{"compound": "LaBi2O4I", "space_group": "P4/mmm", "method": "DD-r2SCANH with spin-orbit coupling", "excess of the smallest direct bandgap over the fundamental bandgap at the DD-r2SCANH level [eV]": 0.23}
{"compound": "BaAg2SiS4", "space_group": "I-42m", "method": "DD-r2SCANH with spin-orbit coupling", "excess of the smallest direct bandgap over the fundamental bandgap at the DD-r2SCANH level [eV]": 0.50}